{"compound": "RuPdZnGa", "space_group": "F-43m", "method": "MS0", "remark": "doubtful: it includes the strain energy of another functional's geometry", "formation energy [eV/atom]": -0.43}
{"compound": "PbS4Zn3", "space_group": "Pm-3m, no. 221", "method": "DFT-HSE06", "remark": "doubtful: it includes the strain energy of another functional's geometry", "formation energy [eV/atom]": -0.42}
{"compound": "BaIn6Pt4", "space_group": "I-42m, no. 121", "method": "DFT-r2SCAN", "formation energy [eV/atom]": -0.68}
{"compound": "AlGaSeTe3Zn", "space_group": "P1, no. 1", "method": "PBEsol+D3(BJ)", "formation energy [eV/atom]": -0.38}
{"compound": "Al4AsInP2Sb2", "space_group": "Imm2, no. 44", "method": "DFT-HSE06", "formation energy [eV/atom]": -0.43}
{"compound": "CuNi3", "space_group": "Imm2, no. 44", "method": "DFT-HSE06", "remark": "doubtful: it includes the strain energy of another functional's geometry", "formation energy [eV/atom]": 0.04}
{"compound": "Ag3Cu2Sc", "space_group": "Imm2, no. 44", "method": "DFT-PBEsol", "formation energy [eV/atom]": -0.12}
{"compound": "CCo8N3", "space_group": "C2/m, no. 12", "method": "DFT-r2SCAN", "formation energy [eV/atom]": 0.16}
{"compound": "Cu2HgSSe3Si", "space_group": "Cm, no. 8", "method": "DFT (LDA)", "formation energy [eV/atom]": -0.30}
{"compound": "La5NS4", "space_group": "I4/mmm, no. 139", "method": "DFT-PBEsol", "formation energy [eV/atom]": -2.03}
{"compound": "Co3Ni2Ru5", "space_group": "Amm2, no. 38", "method": "DFT-r2SCAN", "remark": "doubtful: it includes the strain energy of another functional's geometry", "formation energy [eV/atom]": 0.20}
{"compound": "Ni6Fe4CoPt", "space_group": "P1", "method": "DFT-PBEsol", "formation energy [eV/atom]": -0.04}
{"compound": "Al3As2InSb2", "space_group": "Cmm2, no. 35", "method": "DFT-r2SCAN", "formation energy [eV/atom]": -0.37}
{"compound": "PdRh", "space_group": "P-3m1, no. 164", "method": "DFT-PBEsol", "formation energy [eV/atom]": 0.07}
{"compound": "Cl6InKTiTl", "space_group": "R3, no. 146", "method": "vdW-DF", "formation energy [eV/atom]": -1.86}
{"compound": "Ba2In3GaO8", "space_group": "R-3m", "method": "MACE-MPA-0 (machine-learned potential)", "formation energy [eV/atom]": -2.01}